Calculated properties

compound & space group & case & theory & remark & mean free path below which phonons carry 50% of the heat [nm] \\
\hline
monoclinic zirconium(IV) oxide & - & H_O center, threefold O site, charge +1, no free-carrier scattering, 1e20 defects/cm³, 300 K, relaxation-time approximation & HSE06 (partly with r2SCAN force constants) + T-matrix and Boltzmann transport & the same calculation in r2SCAN missed its lab check on dopants that give free carriers; the defect's scattering is probably a little low; the host's anharmonic force constants fit less well than usual & 26 \\
IGZO (ZnInGaO4) & R3m & B_In center, ordered model, neutral, B relaxed off the site, like an interstitial beside a vacancy, 1e20 defects/cm³, 300 K, relaxation-time approximation & PBEsol (partly with r2SCAN force constants) + T-matrix and Boltzmann transport & the same calculation in r2SCAN missed its lab check; the real, disordered material conducts heat much less well & 200 \\